DFT results

Formula	Theory	Result
one Al adatom on adsorbate-free anatase TiO2(101)	r2SCAN+rVV10	distance to the nearest O atom (at the easiest hop's saddle) 1.75 Å; height above the clean surface's outermost atom (at the easiest hop's saddle) 1.69 Å; Bader charge (at the easiest hop's saddle) 0.93 e; magnitude of its Hirshfeld spin moment (at the easiest hop's saddle) 0.00 μB
isolated Ge adatom on siloxane-terminated α-quartz SiO2(0001)	r2SCAN+rVV10	distance to the nearest O atom (at its lowest site) 2.44 Å; height above the clean surface's outermost atom (at its lowest site) 2.40 Å; Bader charge (at its lowest site) 0.02 e; magnitude of its Hirshfeld spin moment (at its lowest site) 1.79 μB